Crystal	Space group	Functional	Result
HfMnAs₂	P3̄m1, #164	DFT (r2SCAN)	local magnetic moment on Mn 4.02 Bohr magnetons
SrCeTi₂O₆	I4̄2m, #121	r2SCAN+U	local magnetic moment on Ce 0.92 Bohr magnetons; local magnetic moment on Ti -0.36 Bohr magnetons
Ti₂FeRh	P4/mmm, #123	DFT (r2SCAN)	local magnetic moment on Ti -0.40 Bohr magnetons; local magnetic moment on Fe 1.72 Bohr magnetons; local magnetic moment on Rh 0.13 Bohr magnetons
Ag₆TaF₁₂	R3̄, #148	DFT (r2SCAN)	local magnetic moment on Ag 0.11 Bohr magnetons
Ga₂PaCl₈	C2/m, #12	r2SCAN+rVV10	local magnetic moment on Pa 0.91 Bohr magnetons
Rh₂FeGe	I4/mmm, #139	DFT (r2SCAN)	local magnetic moment on Rh 0.44 Bohr magnetons; local magnetic moment on Fe 3.32 Bohr magnetons
Ba2CaBi2CuF14	C2/c	DFT (r2SCAN)	local magnetic moment on Cu 0.77 Bohr magnetons
V₄WMn₅	P4/mmm, #123	DFT (r2SCAN)	local magnetic moment on W -0.58 Bohr magnetons
Bi₂NpO₆	Pnnm, #58	DFT (r2SCAN)	local magnetic moment on Np 0.88 Bohr magnetons
Pu(TeO₃)₂	P2₁/c, #14	DFT (r2SCAN)	local magnetic moment on Pu 3.55 Bohr magnetons
Cs₂CoBr₄Cl₂	Immm, #71	r2SCAN+U+rVV10	local magnetic moment on Co 2.03 Bohr magnetons; local magnetic moment on Br -0.13 Bohr magnetons; local magnetic moment on Cl -0.08 Bohr magnetons
BiAmRu2O7	Imma	DFT (r2SCAN)	local magnetic moment on Am 5.22 Bohr magnetons
Fr₂NbI₂Br₄	I4/mmm, #139	r2SCAN+rVV10	local magnetic moment on Nb 0.68 Bohr magnetons
AgNiF₂	R3̄m, #166	r2SCAN+U+rVV10	local magnetic moment on Ni 1.73 Bohr magnetons; local magnetic moment on F 0.10 Bohr magnetons
PuMnGe	P6₃/mmc, #194	DFT (r2SCAN)	local magnetic moment on Pu 4.96 Bohr magnetons; local magnetic moment on Mn -3.83 Bohr magnetons; local magnetic moment on Ge -0.07 Bohr magnetons
Ba₆CuIn₂N	C2/m, #12	DFT (r2SCAN)	local magnetic moment on In 0.27 Bohr magnetons